Computed values

When Sn3PbTe4 (#221) is calculated with HSE06 (remark: doubtful: it includes the strain energy of another functional's geometry), the mixing enthalpy with respect to Fm-3m SnTe and Fm-3m PbTe is 5.350 meV/atom.